First-principles data

6-atom gold cluster adsorbed on the α-cristobalite SiO₂(101) surface bearing 2.4 trimethylsiloxy and 2.4 OH groups per nm², lowest-energy geometry found, no chemical reaction with the support by rev-vdW-DF2 (remark: the same calculation in r2SCAN+rVV10 missed its lab check; may include a change of the surface itself; an atom lies within the surface; includes the cost of raising sunken adatoms to the surface) => −E_form per atom of the adsorbed cluster, relative to isolated adatoms (positive = stable) 1.71 eV, binding energy of one atom to the rest of the adsorbed cluster, relative to an isolated adatom (positive if bound) 2.89 eV
gaseous Rh(C5Me5)(CO), name: carbonyl(pentamethylcyclopentadienyl)rhodium by G0W0@ωB97X-D3(BJ)//ωB97X-D3(BJ) (remark: not checked against measurements; a ground state's spin is unsure) => binding energy of occupied level 13, counted from the highest, with levels of like energy grouped 14.6 eV, binding energy of occupied level 14, counted from the highest, with levels of like energy grouped 14.6 eV, binding energy of occupied level 15, counted from the highest, with levels of like energy grouped 14.6 eV, binding energy of occupied level 16, counted from the highest, with levels of like energy grouped 15.3 eV, binding energy of occupied level 17, counted from the highest, with levels of like energy grouped 15.6 eV, binding energy of occupied level 18, counted from the highest, with levels of like energy grouped 17.0 eV
monoclinic HfO₂ (space group P2₁/c, No. 14), Ba dopant on a Hf site adjacent to a Nb dopant on a Hf site, charge -2, spin 1/2, about C1 symmetry, nucleus: O with 3 Hf at 2.02 to 2.38 Å, 1 O at 2.32 Å and 1 Nb at 2.38 Å, 2.38 Å from the atom with the most spin by DD-PBE0 on HSE06 geometries => isotropic ¹⁷O hyperfine constant A_iso -0.76 MHz, anisotropic ¹⁷O hyperfine coupling constant b (A∥ = a + 2b) -2.40 MHz, electric quadrupole interaction constant eQV_zz/h of O-17 1.64 MHz, spin density integrated over the atom's Voronoi cell 0.023 electrons
structurally distorted (100)-oriented cubic TaN with a bare surface, C atom (bonded to H and 2 C; C-C 1.37 to 1.46 Å) of intact adsorbed Pt(MeCp)Me3, adsorption density 0.65 nm⁻² by r²SCAN on r²SCAN+rVV10 geometries (remark: the thin slab distorts; the surface is metastable, as it has a lower form; partly dissociated, with a bond stretched by over 18%) => C Bader charge (ground state) -0.03 e, Bader charge of C with the core hole (hole charge included) -1.25 e, core-hole-induced increase in the adsorbate's Bader electron count (overestimates CT) 0.62
Pd atom dissolved interstitially in amorphous Pd₈₀Si₂₀, geometry-optimized from the largest cavities, site average by RPBE on r²SCAN geometries (remark: the same calculation in r2SCAN missed its lab check; a learned potential made the glass; some hops end in hardly any well; single hops understate the barrier to diffusion) => minimum migration energy for one hop 0.86 eV
rhombohedral perovskite LaAlO₃, Rh dopant on a La site by r²SCAN with HSE06 band edges (remark: a charge may not be stable; a further charge may be stable) => minimum stable charge state -3 e
hexagonal La₂O₃, Ge dopant on a La site adjacent to the O vacancy, charge 0, spin 1/2, on the O site with 4 La at a mean 2.39 Å, about Cs symmetry, nucleus: O with 5 La at 2.40 to 2.85 Å, 3.19 Å from the atom with the most spin by HSE06 (remark: this charge is never the stable one) => principal component of A(¹⁷O) with the smallest absolute value -11.3 MHz, ¹⁷O HFC principal value A_ii (second largest in magnitude) -11.3 MHz, ¹⁷O principal hyperfine coupling constant (largest in magnitude) -21.1 MHz, core contribution to the ¹⁷O Fermi contact term 2.57 MHz
removal of one neutral chlorine atom from gaseous Nb(CF₃)Cl₄⁻ to leave Nb(CF₃)Cl₃⁻ by ωB97M-V//ωB97X-D3(BJ) (remark: not checked against measurements) => dissociation energy at 0 K 3.43 eV
ML MoS₂:O (O in place of S, 8.6 per nm²), recoil ejection of Mo from the surface, Mo given momentum along the outward surface normal, 3 Mo-S and 3 Mo-O bonds to the rest of the surface, Δz = 1.63 Å below the highest atom, 1.40 nm² cell, 0 K by r2SCAN => average Mo-S bond length to the surface before the kick 2.41 Å, average Mo-O bond length to the surface before the kick 2.12 Å, net atomic charge from Bader analysis of the Mo atom about to be kicked 1.48 e, average Bader charge on the bonded O neighbours prior to recoil -0.95 e, average Bader charge on the bonded S neighbours prior to recoil -0.53 e
monoclinic Ga₂O₃, Tc dopant on a Ga site, charge +3, spin 1/2, on the Ga site with 4 O at a mean 1.84 Å, about Cs symmetry, nucleus: Ga with 6 O at 1.90 to 2.23 Å, 3.55 Å from the atom with the most spin, mean of 2 alike by PBEsol on HSE06 geometries => ⁶⁹Ga quadrupole coupling constant 21.2 MHz, spin density integrated over the atom's Voronoi cell 0.007 electrons
a-Sn-Zn-O (Sn:Zn = 1:2) containing an H_i defect, 154-atom supercell, sample 5 by r²SCAN + transition-state theory (remark: a learned potential made the glass; not checked against measurements) => kinetic isotope effect for diffusion, D_H/D_D, at 100 °C 2.0, kinetic isotope effect for diffusion, D_H/D_D, at 200 °C 1.7, kinetic isotope effect for diffusion, D_H/D_D, at 300 °C 1.6, kinetic isotope effect for diffusion, D_H/D_D, at 400 °C 1.5
one N2 molecule on free-standing graphene with a divacancy by RPBE-D3(0) on r²SCAN+rVV10 geometries (remark: r2SCAN+rVV10 missed its lab check on the few such cases measured; the molecule can also react with the sheet) => physisorption energy (negative if bound) -0.111 eV
bare W(110), one impact of a neutral 25 eV Xe atom, incident along the normal, on a line that passes 0.87 Å from W at the top and 0.84 Å from W 2.1 Å below the top, slab at 0 K by r²SCAN molecular dynamics (remark: one trajectory, not a mean) => final kinetic energy of the remaining atoms after 430 fs 3.58 eV, end-of-run PE gain (after 430 fs) 6.20 eV, time-integrated power lost through damping to the surrounding solid at the end of the 430 fs trajectory 10.11 eV
hydroxylated rutile SnO2(110), with 4.7 terminal OH and 4.7 bridging OH per nm², reaction O-H* + Ga(NMe2)3 → O-Ga(NMe2)2* + HNMe2 (first ligand exchange), 1.29 nm² cell by r²SCAN+rVV10 (remark: charge probably enters the slab's conduction band, so it's sensitive to the k-mesh and method; sensitive to the slab's thickness) => ΔE_ZPE of adsorption, prior to reaction 0.00 eV
zinc-blende GaP, S dopant on a P site adjacent to the Ga vacancy, charge -1, spin 1/2, about Cs symmetry, nucleus: P with 4 Ga at 2.36 to 2.38 Å, 3.97 Å from the atom with the most spin, mean of 2 alike by PBEsol on HSE06 geometries => spin density integrated over the atom's Voronoi cell 0.023 electrons
substitutional Pd on the Ti site 4.2 Å below the Si-terminated C49-TiSi₂(021) surface, axes labelled so that a < c < b by rev-vdW-DF2 (remark: the real surface would probably be partly covered by its own adatoms) => height of the palladium atom over the uppermost atoms of the pristine surface -4.50 Å, Pd off-centering distance 0.34 Å, nearest-neighbor Pd–Si distance 2.45 Å, Bader charge on Pd -0.65 e, maximum relaxation distance of any host atom 0.13 Å
amorphous Ga-Zn oxide (Ga:Zn = 2:1), O atom (bonded to 2 Ga and 1 Zn; 3.09 Å from the defect) at an O vacancy (charge +2; the missing O was bonded to 2 Ga and 1 Zn; nearest metals Ga at 2.3 Å, Zn at 2.3 Å, Ga at 2.4 Å, Ga at 3.1 Å and Ga at 3.4 Å) by HSE06 on r²SCAN geometries (remark: such values missed their lab check; a learned potential made the glass) => nuclear quadrupole coupling constant C_Q of ¹⁷O -5.80 MHz
a-In-Zn-O (cation ratio In:Zn = 1:5), O atom (neighbours Zn at 1.90 Å (which has 4 O), Zn at 1.92 Å (4 O), Zn at 2.00 Å (3 O), Zn at 2.00 Å (4 O); 2.61 Å from the defect) at an O vacancy (charge 0; the missing O was bonded to 4 Zn; nearest metals Zn at 1.6 Å, Zn at 1.7 Å, Zn at 1.8 Å, Zn at 2.5 Å and In at 3.0 Å), broadening = 1 eV, energy calibrated to expt. ZnO peak by r²SCAN with a full core hole (remark: such values missed their lab check; a learned potential made the glass; it may ionize in a larger cell) => O K-edge absorption threshold (taken at a cross-section of 0.25 Mb) 532.06 eV, E_centroid (O K-edge XAS, 528–548 eV) 538.72 eV, photon energy of the 1st of 3 absorption maxima at the oxygen K edge 533.8 eV, O K-edge NEXAFS peak energy (2nd peak out of 3) 538.2 eV, position of the 3rd of 3 oxygen K-edge X-ray absorption peaks 545.7 eV
acetylacetone (enol) adsorbed on bare Ge(111), with adatoms and rest atoms (2×2), coverage 0.60 per nm², intact by r²SCAN+rVV10 => total Bader charge summed over the adsorbate atoms, net of nuclear charge -0.78 e, vacuum level shift upon adsorption -0.09 eV
the reaction CoH(PF3)4* → Co(PF3)4* + H* on Si-terminated CoSi2(111) precovered with 5.4 Cl per nm², 1.49 nm² cell by RPBE//rev-vdW-DF2 (remark: only an estimate, as no saddle converged) => transition-state energy relative to the gas-phase reactant 1.39 eV, transition-state destabilization relative to the clean surface, both energies referenced to the gas (positive = less stable) -0.20 eV
the reaction RhCl(CO)2* + Si* → Rh(CO)2* + SiCl* on Rh(100) by optB88-vdW//rev-vdW-DF2 (remark: this method puts whole depositions too far uphill) => ΔE_rxn (species adsorbed separately) -0.28 eV
Ru (space group P6₃/mmc, No. 194), randomly distributed As_Ru substitutional defects, concentration of 3.1 per 100 host sites by PBEsol => minimum As–As nearest-neighbor distance 2.88 Å, d_min(As–Ru) 2.53 Å, minimum Ru–Ru nearest-neighbor distance 2.57 Å
ordered Hf₀.₅Zr₀.₅O₂ (space group Pc, No. 7), N dopant on an O site adjacent to a Sc dopant on a Hf site, ordered alloy, ground-state structure in each charge state by HSE06 (remark: its two charges lie on unlike sites or axes; not checked against measurements) => (+2/+1) CTL above the VBM 2.02 eV, dε(+2/+1)/dP, referenced to the VBM 4 meV/GPa, pressure dependence of the (+2/+1) level depth below E_C, d(E_C − E_T)/dP 7 meV/GPa
a-In₂O₃, O atom (neighbours In at 2.12 Å (which has 5 O), In at 2.14 Å (6 O), In at 2.22 Å (5 O), In at 2.28 Å (6 O)), non-defective cell, melt-quench realization 7, spectrum broadened by 1 eV, photon energies calibrated using the experimental ZnO peak by r²SCAN with half a core hole (remark: not checked against measurements; a learned potential made the glass) => O K-edge absorption cross section at the 1st of 3 peaks 1.41 Mb, O K-edge absorption cross section at the 2nd of 3 peaks 1.01 Mb, O K-edge NEXAFS cross section at the 3rd of 3 maxima 0.37 Mb
SiMe3(NHSiMe3) adsorbed on bare β-Si3N4(0001), molecular adsorption, coverage 0.67 nm⁻² by rev-vdW-DF2//r²SCAN+rVV10 (remark: not checked against measurements; the surface is metastable, as it has a lower form; at best metastable, as a reacted form is lower in r2SCAN+rVV10) => adsorption energy (negative if bound) -1.86 eV
Cl diffusion along the Σ11 (113)[1-10] symmetric tilt grain boundary in bcc Mo by r2SCAN (remark: this method missed its lab check) => ΔE_sub of Cl relative to the most stable Cl state there 0.45 eV, relative stability of the Cl interstitial/interstitialcy (energy above the lowest-energy Cl state there) 0.00 eV
F diffusion toward the bulk at the Sc-terminated ScSi(010) surface, axes labelled so that c < a < b, coverage 1.7 nm⁻² F, lowest-energy site on the surface to lowest-energy site ≤ 2.15 Å below it by rev-vdW-DF2 + harmonic transition-state theory (remark: not checked against measurements; the saddle leads to a state with a displaced host atom) => base-10 logarithm of the rate constant in s⁻¹ at 200 °C -25.7, base-10 logarithm of the rate constant in s⁻¹ at 300 °C -19.1, base-10 logarithm of the rate constant in s⁻¹ at 400 °C -14.4
zinc-blende AlAs, Sb dopant on an Al site, electrically neutral by PBEsol (partly with r²SCAN force constants) + T-matrix (remark: not checked against measurements; from a small supercell, whose images affect the defect strongly) => lowest frequency of resonant phonon scattering, identified from phase shifts, sharp or broad 1.3 THz
Ti/C co-doped AlN (2.08% Ti on metal sites, 2.08% C on anion sites) constrained to the flat-layered hexagonal geometry, σ = 0, single SQS configuration, Al₄₇TiCN₄₇ by r²SCAN+rVV10 => average AIM (Bader) charge of Al 2.53 e, average AIM (Bader) charge of Ti 2.02 e, average AIM (Bader) charge of N -2.51 e, average AIM (Bader) charge of C -2.83 e
a-Ga-Zn-O (cation ratio Ga:Zn = 1:2), O atom (neighbours Zn at 1.93 Å (which has 4 O), Zn at 2.01 Å (4 O), Zn at 2.03 Å (4 O), Zn at 2.27 Å (4 O)), non-defective cell, melt-quench realization 1, spectrum broadened by 1 eV, photon energies calibrated using the experimental ZnO peak by LAK with a full core hole on r²SCAN geometries (remark: not checked against measurements; a learned potential made the glass) => O K-edge absorption cross section at the 1st of 2 peaks 1.08 Mb, O K-edge absorption cross section at the 2nd of 2 peaks 0.85 Mb
rutile GeO₂ (space group P4₂/mnm, No. 136), O vacancy adjacent to the O vacancy, charge +1, spin 1/2, about C2h symmetry, nucleus: O with 3 Ge at 1.88 to 1.93 Å, 1.93 Å from the atom with the most spin, mean of 2 alike by r²SCAN on HSE06 geometries => electric quadrupole interaction constant eQV_zz/h of O-17 8.25 MHz, spin density integrated over the atom's Voronoi cell 0.001 electrons
a regular Hf atom (as a self-trapping site) near the interface of HfO2/SiO2 on Si(001), 2.8 Å into the amorphous HfO2 from interface 3, the second interface of SiO2 with HfO2, at a site bonded to 5 O, Fermi level at the VBM of Si by r2SCAN (remark: one site in one model; not checked against measurements) => E_f(0) vs. as-built neutral site 0.00 eV